Computed values

* Al2O3 (amorphous, bare surface), surface Al atom (bonded to 4 O, and to F of the adsorbate; 2.4 Å below the adsorbate-free surface's top heavy atom) beside intact adsorbed HF, θ = 0.90 nm⁻²: HSE06 ΔSCF on r2SCAN+rVV10 geometries (remark: its lab check passed, but had no case like this; one small patch, and a learned potential made the glass; at best metastable, as a reacted form is lower) Al 2p3/2 binding energy shift relative to the substrate peak 0.60 eV